Mo/Mo via interface, bcc (001) on both sides, with 3.4 O atoms/nm² at the interface, stack order bottom → top, close-packed rows ∥
functional: DFT-r2SCAN
remark: an idealized interface
net Bader charge of the O normalized to interface area: -4.0 e/nm²

contact between two silicon-terminated (111) faces of fluorite-phase NiSi2 with 3.2 oxygen atoms per square nanometer in between, layers listed bottom-up, with close-packed rows aligned and the two leads in twin orientation
functional: DFT-r2SCAN
remark: an idealized interface
net Bader charge of the O normalized to interface area: -5.4 e/nm²